First-principles data

When LuAl4C3N (space group P3m1) is calculated with r²SCAN, the magnetic moment per atom is 0.0 Bohr magnetons per atom.
We ran r²SCAN on GaAl4Sb5 (space group I-4) and found that its magnetic moment per atom is 0.0 Bohr magnetons per atom.